First-principles data

| Compound | Space group | Functional | Result |
|---|---|---|---|
| As1 Bi1 O6 Sr2 | Cmc2₁ | GGA-PBE | volume 17 Å^3/atom |
| Ag1 Bi1 O1 Se1 | P4/nmm | r2SCAN+rVV10 | crystal density 9.12 g/cc; decomposition energy (negative if stable) -9 meV per atom; E_coh per atom 3.57 eV per atom |
| LaCu2Ga2 | I4/mmm | r²SCAN | formation enthalpy -0.5 eV per atom |
| PbCu2O3 | C2/c | r²SCAN | calculated band gap 0.9 eV |